formula & space group & case & method & remark & magnetic moment [Bohr magnetons per atom] \\
\hline
AlRuBiLaO$_6$ & R3 & external pressure of 12 GPa & r²SCAN & - & 0.10 \\
GdLi$_3$As$_2$ & P-3m1 & - & PBE0 & - & 1.17 \\
FeVSb & P6$_3$/mmc & [1-100] axis strained by +3%, remaining dimensions unchanged & WC & doubtful & 0.00 \\
InCoFeV & F-43m & - & optB88-vdW+SOC & not the ground state & 0.26 \\
PtMnBr$_6$ & R-3 & - & PBEsol+SOC & not the ground state & 0.62 \\
Cd$_3$MnO$_4$ & Pmmm & cell parameters taken from MgCd$_3$O$_4$ & LDA & - & 0.61 \\
VHfSi$_2$O$_7$ & C2 & external pressure of 3 GPa & LDA+U & - & 0.27 \\
Bi$_2$FeBa$_3$O$_9$ & P-3m1 & - & r²SCAN & - & 0.30 \\